{"formula": "L12 lanthanum tristannide", "xc": "PBEsol + SOC", "Tc assuming an effective Coulomb repulsion μ* of 0.10 [K]": 4.6, "Tc assuming an effective Coulomb repulsion μ* of 0.16 [K]": 2.6}
{"formula": "Ag3InGa2Se6", "sg": "I-4", "xc": "r2SCAN+rVV10", "Ag root mean square displacement (1D RMSD) at 298 K [Å]": 0.199, "In root mean square displacement (1D RMSD) at 298 K [Å]": 0.132, "Ga root mean square displacement (1D RMSD) at 298 K [Å]": 0.122, "Se root mean square displacement (1D RMSD) at 298 K [Å]": 0.138}
{"formula": "Cu2BeSiS4", "sg": "I-42m", "xc": "r2SCAN meta-GGA", "stiffness coefficient c11 [GPa]": 133, "stiffness coefficient c12 [GPa]": 74.6, "stiffness coefficient c13 [GPa]": 74.3, "stiffness coefficient c33 [GPa]": 137, "stiffness coefficient c44 [GPa]": 59.9, "stiffness coefficient c66 [GPa]": 60.4}
{"formula": "MgFeGeO4", "sg": "Imma", "xc": "r2SCAN+U", "remark": "without LO-TO splitting", "maximum zone-center phonon frequency (no LO-TO splitting) [cm⁻¹]": 749}
{"formula": "Ca6TeSe5", "sg": "C2/m", "case": "at 300 K", "xc": "r2SCAN+rVV10", "lattice heat conductivity [W/(m·K)]": 7.8, "lattice thermal conductivity without isotope scattering [W/(m·K)]": 8.2, "κ_lat (grain size 100 nm) [W/(m·K)]": 4.5, "phonon thermal diffusivity [mm²/s]": 5.3, "CV per unit volume [MJ/(m³ K)]": 1.48, "heat-capacity-weighted relative anharmonic linewidth (% of phonon frequency)": 0.96}
{"formula": "LiZn(CO3)(OH)", "sg": "Pmn21", "xc": "r2SCAN meta-GGA", "specific heat at constant volume at 298 K [J g⁻¹ K⁻¹]": 0.799}
{"formula": "Sr2Bi2O2Te3", "sg": "C2/m", "xc": "r2SCAN+rVV10", "dω_max/dP [cm-1/GPa]": 3.6, "mode Grüneisen parameter γ(ω_max)": 0.26, "lowest Grüneisen parameter among modes from 50 cm-1 upward": 0.26, "B0 [GPa]": 36}
{"formula": "Mg6CdZnO8", "sg": "P4/mmm", "case": "at 300 K", "xc": "r2SCAN meta-GGA", "wavenumber below which modes carry 50% of the heat in a polycrystal with 100 nm grains [cm⁻¹]": 148, "wavenumber below which modes carry 90% of the heat in a polycrystal with 100 nm grains [cm⁻¹]": 355}